Simulation summary

According to r²SCAN, TiCuNaSeS2 (#63) has an interband ε2 at 3 eV of 4.0 and an interband ε2 at 5 eV of 3.5. According to r²SCAN, In5La4Ge2 (#10) has an interband ε2 at 0.5 eV of 47, an interband ε2 at 0.75 eV of 35, an interband ε2 at 1 eV of 33, an interband ε2 at 1.25 eV of 27, an interband ε2 at 1.5 eV of 25 and an interband ε2 at 2 eV of 18. At the r²SCAN level, BiSrO3 (#167) shows an interband ε2 at 0.5 eV of 0.07, an interband ε2 at 0.75 eV of 0.06, an interband ε2 at 1 eV of 0.07, an interband ε2 at 1.25 eV of 0.06, an interband ε2 at 1.5 eV of 0.06 and an interband ε2 at 2 eV of 0.06. At the r²SCAN level, Ag4Y3Si4 (#71) shows an interband ε2 at 0.5 eV of 45, an interband ε2 at 0.75 eV of 36, an interband ε2 at 1 eV of 29, an interband ε2 at 1.25 eV of 25, an interband ε2 at 1.5 eV of 17 and an interband ε2 at 2 eV of 11.